First-principles data

trigonal Co7Rh2Ru3 (P3m1) / DFT (PBEsol) / bulk modulus: 259 GPa
monoclinic LaHS2 (P2_1/m) / GAM (remark: doubtful: the cell is unstable against strain in DFT) / bulk modulus: 41 GPa
orthorhombic ordered La4SbSe0.5S2.5 (Fmmm) / PET-MAD-S 1.6 (machine-learned potential) / bulk modulus: 67 GPa
rhombohedral SbScO3 (R3m) / r2SCAN meta-GGA / bulk modulus: 88 GPa